{"compound": "gaseous SnH2(OH2)", "system": "name: aquadihydridotin", "method": "binary-encounter-Bethe (BEB) theory on Hartree-Fock orbitals with an ωB97M-V threshold", "remark": "not checked against measurements", "10 eV total electron ionisation (EI) cross-section [Å²]": 0.670, "12 eV total electron ionisation (EI) cross-section [Å²]": 1.56, "15 eV total electron ionisation (EI) cross-section [Å²]": 2.84, "20 eV total electron ionisation (EI) cross-section [Å²]": 4.57, "30 eV total electron ionisation (EI) cross-section [Å²]": 6.64, "50 eV total electron ionisation (EI) cross-section [Å²]": 7.77}
{"compound": "gaseous Ru(C10H14)(acac)2 (C10H14 has SMILES CC1=CCC2C=CCC1C2)", "system": "from the crystal with space group P21/c, 4 formula units per primitive cell", "method": "rev-vdW-DF2", "μ [D]": 1.68, "mean bond length ⟨d(Ru–O)⟩ [Å]": 2.077, "mean bond length ⟨d(Ru–C)⟩ [Å]": 2.201}
{"compound": "AlN(10-10), with one NH2 on each top Al and one H on each top N", "system": "band of the antisymmetric deformation of CH3 bonded to N (12 modes per cell) at the reacting site after the step N-H* + Hf(NMe2)4 → N-Hf(NMe2)3* + HNMe2, 0.9 nm² cell", "method": "rev-vdW-DF2", "remark": "the product may have lower forms", "intensity-weighted mean harmonic frequency [cm^-1]": 1429}
{"compound": "alpha-germanium", "system": "Cr_Ge, charge -1, 3 unpaired electrons", "method": "PBEsol", "remark": "from a small supercell, whose images affect the defect strongly; the host's gap nearly or wholly closes in this functional", "on-site spring constant k_min of chromium in the most compliant direction [eV/Å²]": 10.1, "on-site force constant of Cr along the intermediate principal axis [eV/Å²]": 10.1, "Cr self-force constant along the stiffest principal axis [eV/Å²]": 11.7}
{"compound": "bare, unpassivated (001) surface of the C54 polymorph of TiSi2", "system": "Si atom (bonded to 3 Cl and Si) of intact adsorbed Si2Cl6, coverage 0.64 per nm²", "method": "r2SCAN ΔSCF on r2SCAN+rVV10 geometries", "remark": "its lab check passed, but had no case like this; the thin slab distorts; the surface is metastable, as it has a lower form; partly dissociated, with a bond stretched by over 18%; at best metastable, as a reacted form is lower; a bond of the surface opens", "Si 2p3/2 core-level binding energy (CLBE, Fermi-level reference, aligned to one measured peak) [eV]": 102.27, "Si 2p3/2 relative binding energy (substrate line set to zero) [eV]": 3.29, "initial-state Si 2p3/2 chemical shift referenced to the substrate signal [eV]": 2.84, "Si 2p3/2 XPS shift due to final-state effects, measured from the substrate's own peak [eV]": 0.45}
{"compound": "(0001)-oriented β-Si3N4 with surface concentrations of 6.0 × 10¹⁴ NH2/cm² and 6.0 × 10¹⁴ NH/cm²", "system": "C atom (in C4H12NSi; bonded to N and 3 C) of the adsorbed product of the step N-H* + SiH2(NHtBu)2 → N-SiH2(NHtBu)* + tBuNH2, coverage 0.67 per nm²", "method": "PBEsol ΔSCF on r2SCAN+rVV10 geometries", "remark": "its lab check passed, but had no case like this; the product may have lower forms", "carbon 1s ionisation energy referred to the adsorbate-free surface's vacuum level after calibration against a single measured line [eV]": 290.59}
{"compound": "reduced-density amorphous InGaZnO4 (ρ = 5.24 g cm⁻³)", "system": "O atom (bonded to 3 Zn; 3.30 Å from the defect) at an O vacancy holding one H (charge -1; as H on metal; the missing O was bonded to 1 Ga and 2 Zn; nearest metals Zn at 1.6 Å, Ga at 1.7 Å, Zn at 2.1 Å, Zn at 2.8 Å and Zn at 3.7 Å)", "method": "LAK on r2SCAN geometries", "remark": "such values missed their lab check; a learned potential made the glass; it may ionize in a larger cell; metals trap two of the electrons, and in HSE06 such forms are almost never as stable as charge +1", "C_Q (e²qQ/h) of ¹⁷O [MHz]": 3.74}
{"compound": "Ir", "space_group": "Fm-3m", "system": "under a constant hydrostatic tension of 2 GPa, in tension along [111], other stresses relaxed, stress and strain counted from the hydrostatic state", "method": "r2SCAN", "remark": "past the first instability in r2SCAN", "minimum eigenvalue of the acoustic tensor at 7.5% tensile strain [GPa]": 111.4, "minimum eigenvalue of the acoustic tensor at 12.5% tensile strain [GPa]": 44.7}
{"compound": "isolated neutral Sr–I atom pair", "system": "lowest electronic state found, head-on collision, by centre-of-mass energy", "method": "scalar-relativistic PBE0", "remark": "not checked against measurements", "minimum internuclear distance at a collision energy of 1000 eV [Å]": 0.702, "minimum internuclear distance at a collision energy of 3000 eV [Å]": 0.4939}
{"compound": "orthorhombic Hf0.5Zr0.5O2 capacitor with TiN(111) electrodes and an excess of 5.6 oxygen atoms per nm²", "system": "model's 15 O atoms bonded to three Ti and two Hf in the orthorhombic Hf0.5Zr0.5O2 in a stack", "method": "PBEsol on r2SCAN geometries", "remark": "atoms' shifts narrowly missed their lab check; one small model of the interface; the oxide has a head-to-head domain wall; the shift's zero is unsure by a few tenths of an eV", "mean initial-state O 1s binding-energy shift (relative to the mean line 3 to 5.5 Å from the metal in the orthorhombic Hf0.5Zr0.5O2) [eV]": 0.47, "lowest initial-state O 1s binding-energy shift (relative to the mean line 3 to 5.5 Å from the metal in the orthorhombic Hf0.5Zr0.5O2) [eV]": 0.31, "highest initial-state O 1s binding-energy shift (relative to the mean line 3 to 5.5 Å from the metal in the orthorhombic Hf0.5Zr0.5O2) [eV]": 0.64}
{"compound": "a-In-Zn-O (cation ratio In:Zn = 1:1)", "system": "O atom (bonded to 2 In and 2 Zn; to 3 In and 1 Zn without the defect; 3.79 Å from the defect) at interstitial H (charge +1; as a hydroxyl; nearest metals Zn at 2.2 Å, Zn at 2.4 Å, Zn at 2.5 Å, In at 2.6 Å and In at 2.7 Å)", "method": "r2SCAN", "remark": "not checked against measurements; a learned potential made the glass; includes a lasting rearrangement of the glass; without the cell's charged background, about 0.2 eV higher per unit of positive charge; with the core hole its sign may differ", "O 1s BE shift (initial state only) vs. mean O BE of the defect-free film [eV]": -0.45, "initial-state ΔBE(O 1s) vs. the same atom without the defect [eV]": -0.15}
{"compound": "electron-induced ion-pair dissociation of gaseous InCl3(AsH3) into AsH3⁺ and InCl3⁻", "method": "PBE0-D3(BJ)//ωB97X-D3(BJ)", "remark": "not checked against measurements", "thermochemical threshold Eth(0 K) [eV]": 7.87}